Computed values

With r2SCAN on HSE06 geometries, we obtain for Tc on Zn's site in zincite (ZnO) (charge +3, spin 1, about C3v symmetry, nucleus: Tc with 5 O at 1.83 to 2.11 Å, part of the defect and with the most spin) (remark: not checked against measurements) a quadrupole coupling constant C_Q of ⁹⁹Tc of 41.0 MHz.